Computed values

crystal	system	functional	remark	result
GaN (wurtzite), Nd content 8.33% of cation sites	stress-free, one quasi-random Ga44Nd4N48 cell, uniform polarization reversal through the layered hexagonal structure	r²SCAN+rVV10	not checked against measurements	transition-state energy for polarization switching, relative to the initial polar state 431.6 meV per formula unit; ΔE between final and initial polarization states, E_final − E_initial, with dopants kept on their original sites 0.9 meV per formula unit; switched charge density along c divided by two (Ps) 126.8 μC/cm²
the reaction NH3* + F* → NH2* + HF* on Mo(110) precovered with 7.1 F per nm²	1.12 nm² cell	optB88-vdW//rev-vdW-DF2	the same calculation in rev-vdW-DF2 missed its lab check on clean surfaces' barriers; the layer rearranges into a higher form than its reference, and a lower one may exist	reaction barrier referenced to the separately adsorbed reactants 1.03 eV; TS energy shift, covered minus clean surface, gas-referenced 0.33 eV
Rh(111) at a terrace loading of 4.0 F/nm²	etch step *RhF + *F → RhF2(g) (the Rh is an adatom, and takes F from the terrace), 0.99 nm² cell	RPBE//r²SCAN+rVV10	not checked against measurements; its electronic state is in doubt; r2SCAN+rVV10's magnetism here may be an artefact	energy of reaction to the adsorbed products, desorption energy not included -0.19 eV; reaction energy to the adsorbed product in its most stable configuration found -0.31 eV
gaseous MoCp	name: (cyclopentadienyl)molybdenum	ωB97M-V//ωB97X-D3(BJ)	-	energy of the optimised cation relative to the vertically ionised molecule -0.44 eV; energy of the relaxed anion relative to the anion at the neutral geometry -0.14 eV